## CaAu2In intermetallic (Fm-3m, No. 225)
DFT (r2SCAN) results
mean atomic volume: 21 Å3/atom

## Ba2Ga2Sn intermetallic (C2/m, No. 12)
DFT (r2SCAN) results
mean atomic volume: 34 Å3/atom

## La3Cu2Zn9 intermetallic (Immm, No. 71)
DFT (r2SCAN) results
mean atomic volume: 19 Å3/atom

## potassium nickel antimonide (K2NiSb2) (Cmcm, No. 63)
r²SCAN+rVV10 results
mean atomic volume: 30 Å3/atom

## TlAgCu2Br4 (I222)
r²SCAN+rVV10 results
mean atomic volume: 27 Å3/atom

## BaLa5Cr5TiO18 (P3, No. 143)
r²SCAN+U results
mean atomic volume: 12 Å3/atom

## K6O(PO4)Cl (F-43m, No. 216)
DFT (r2SCAN) results
mean atomic volume: 22 Å3/atom

## Li2TlCrF8 (Cmmm)
r²SCAN+U results
mean atomic volume: 12 Å3/atom